At the B3LYP-D4/C-PCM with 12 explicit outer waters level, the aqueous species LaF4(H2O)3⁻ (pentagonal-bipyramidal geometry, singlet state) shows an average La–F bond length of 2.433 angstrom, a La–water bond distance (avg.) of 2.685 angstrom, a number of hydrogen bonds donated to outer-sphere water molecules of 6 and a number of solute–outer water hydrogen bonds with the solute as acceptor of 13.

According to B3LYP-D4/C-PCM with 12 explicit outer waters, [LaF4(OH)(H2O)]²⁻ in aqueous solution (octahedral, S = 0) has an average La–F bond length of 2.396 angstrom, an average La–O distance to the hydroxo ligands of 2.496 angstrom, a La–water bond distance (avg.) of 2.695 angstrom, a number of hydrogen bonds donated to outer-sphere water molecules of 3 and a number of solute–outer water hydrogen bonds with the solute as acceptor of 8.